First-principles data

At the r2SCAN+rVV10 level, TlIn2Br4 [C2/m] shows a 6s orbital population per Tl atom (occupied states) of 2.0, a VBM-referenced center of mass of the occupied Tl 6s partial DOS of -4.18 eV, a 6p orbital population per Tl atom (occupied states) of 0.8, a 5s orbital population per In atom (occupied states) of 1.7, a VBM-referenced center of mass of the occupied In 5s partial DOS of -3.08 eV and a 5p orbital population per In atom (occupied states) of 1.0. According to r²SCAN, MgCuP [P-62m] has a mean atomic volume of 14.6 Å³ per atom. According to r2SCAN+U+rVV10, CsW3Cl9 [P-3] has an enthalpy of formation of -1.14 eV atom⁻¹. At the r2SCAN+rVV10 level, CaLaRh [P3m1] shows an ε_2^inter(0.5 eV) of 80, an ε_2^inter(0.75 eV) of 46, an ε_2^inter(1 eV) of 28, an ε_2^inter(1.25 eV) of 21, an ε_2^inter(1.5 eV) of 19 and an ε_2^inter(2 eV) of 15. At the r²SCAN level, Fe8Zn [I4/mmm] shows a shortest Fe–Fe distance of 2.45 Å and a NN Fe–Zn separation of 2.51 Å. At the r²SCAN level, Pd8Pt2Ga [C2/m] shows a mean atomic volume of 14.8 Å³ per atom. According to r²SCAN, Ba2CaOsN4 [Pmmn] has a hole eff. mass (a direction) of 1.1 mₑ, a m_h* (∥ b) of 1.8 mₑ and a c-axis hole mass m_h,c of 19 mₑ. According to HSE06, Rb2KNaCl4 [Imma] has a theoretical energy gap of 6.28 eV. According to r2SCAN+rVV10, KCeZnSe3 [Cmcm] has an enthalpy of formation of -1.60 eV atom⁻¹. At the r2SCAN+rVV10 level, KSr2PuBr8 [P2/m] shows an electron DOS effective mass of 12 mₑ, an effective DOS N_c (T = 300 K) of 1.1e+21 cm^-3, a CB1–CB2 separation within the CBM spin channel of 0.03 eV, an energy separation to the opposite-spin conduction band minimum of 1.68 eV, a density of states effective mass of holes of 19 mₑ and an effective density of states for holes at room temperature of 2e+21 cm^-3. According to r²SCAN, La2Rh4AuAs3 [P-4m2] has a spectral reflectance R(λ) at 450 nm of 48 %, a spectral reflectance R(λ) at 550 nm of 46 %, a spectral reflectance R(λ) at 633 nm of 49 % and a spectral reflectance R(λ) at 650 nm of 49 %. At the r²SCAN level, PdCrS2 [P63/mmc] shows an elastic stiffness C11 of 121 GPa, an elastic stiffness C12 of 31.5 GPa, an elastic stiffness C13 of 48.7 GPa, an elastic stiffness C33 of 412 GPa and an elastic stiffness C44 of 26.9 GPa. At the r²SCAN level, La3Y2Co2 [C2/m] shows a 5d orbital population per La atom (occupied states) of 2.5, a centroid of the occupied La 5d PDOS (E_F = 0) of -1.44 eV, a 4f orbital population per La atom (occupied states) of 0.2, a centroid of the occupied La 4f PDOS (E_F = 0) of -1.11 eV, a 4d orbital population per Y atom (occupied states) of 1.9 and a centroid of the occupied Y 4d PDOS (E_F = 0) of -1.24 eV. At the r²SCAN level, La12ScAl3 [P4/mmm] shows a spectral reflectance R(λ) at 450 nm of 70 %, a spectral reflectance R(λ) at 550 nm of 71 %, a spectral reflectance R(λ) at 633 nm of 70 % and a spectral reflectance R(λ) at 650 nm of 70 %. According to r²SCAN, Mg2AuIn2 [I4/mmm] has a mean Bader effective charge Q_B of Mg of 1.53 e, a mean Bader effective charge Q_B of Au of -2.11 e and a mean Bader effective charge Q_B of In of -0.48 e. According to r²SCAN, TaRhGa [P-6m2] has a NN Rh–Ga separation of 2.49 Å and a shortest Ta–Ta distance of 2.82 Å. At the r2SCAN+rVV10 level, C11H17CoNO7S2 [C2/c] shows an enthalpy of formation of -0.44 eV atom⁻¹. At the r2SCAN+U level, CeInCl4 [C2/c] shows a magnetization M of 0.00 μ_B/atom. According to r2SCAN+rVV10, SrVP [P4/nmm] (remark: metallic, and in good metals electrons carry most of the heat) has a bulk/shear modulus ratio of 1.76, a longitudinal elastic wave velocity (v_l) of 4.21 km s⁻¹, a shear wave velocity of 2.39 km s⁻¹, a v_m of 2.66 km s⁻¹, a Debye temperature θ_D of 276 K and an amorphous limit of the lattice thermal conductivity of 0.61 W m-1 K-1. At the r²SCAN level, YCu9Si2 [I41/amd] shows a main component V_zz of the EFG tensor at Y of 1.11 ×10²¹ V/m², an Y-site field-gradient asymmetry parameter of 0.00, a main component V_zz of the EFG tensor at Si of 2.76 ×10²¹ V/m² and a Si-site field-gradient asymmetry parameter of 0.01. At the r2SCAN+rVV10 shifted to the HSE06 gap level, TlBiO2 [C2/c] shows a static index of refraction (electronic only) of 2.39, an ion-clamped dielectric constant of 5.73, an optical constant n at 589 nm of 2.56, a birefringence in the long-wavelength limit of 0.173, a birefringence Δn at 589 nm of 0.222 and a direct absorption edge (α = 1 μm⁻¹) of 2.92 eV. At the r²SCAN level, Y2Ni3GaSi4 [P-4m2] shows a density of electronic states at ε_F of 0.30 per eV per atom. At the r²SCAN level, PdGa2Sn [P21/m] shows a real part of the dielectric function at 633 nm of -19 and an Im(ε) at 633 nm of 32. At the r²SCAN level, Y3AuAl2 [P4/mmm] shows an absorption cross section per unit volume of a small sphere in water from 400 to 700 nm of 15 μm²/μm³ and an absorption cross section per unit volume of a small sphere in water from 700 to 1350 nm of 4.6 μm²/μm³.